First-principles data

Formula; Case; Theory; Remark; Bader charge on C in the ground state [e]; C Bader charge (core-hole state, incl. hole charge) [e]; Number of electrons gained by the adsorbate on core-hole formation from Bader analysis, which overestimates the charge transfer
amine-functionalized monoclinic HfO2(001) bearing 3.8 bridging NH2 and 3.8 bridging OH groups per square nanometer; "C atom (in C5HF6O2; bonded to H and 2 C) of reacted hexafluoroacetylacetone (enol) (split into C5HF6O2 (on Hf) and H (on O)), coverage 0.95 per nm²"; r2SCAN on r2SCAN+rVV10 geometries; "the surface is metastable, as it has a lower form; other products may be lower"; 0.00; -1.24; 0.12